DFT results

Task: estimate the GGA-PBEsol result for the (100) facet of LaAgOS (lanthanum silver oxysulfide) (P4/nmm, tetragonal) (4.0 Å slab).
Answer: VBM depth below vacuum 4.8 eV

Q: What does r²SCAN+D3(BJ) give for a sheet of Zn2PI (R3m) (1 layer) (remark: doubtful)?
A: The VBM depth below vacuum is 4.0 eV.

Task: estimate the GGA-PBEsol result for the (001) facet of ZnWO4 (zinc tungsten oxide) (P2/c, monoclinic) (7.4 Å slab).
Answer: VBM depth below vacuum 7.6 eV

Q: What does r²SCAN+D4 give for the (010) facet of ordered In0.25Ga0.25Al0.5N (Cm, monoclinic) (8.1 Å slab)?
A: The VBM depth below vacuum is 5.7 eV.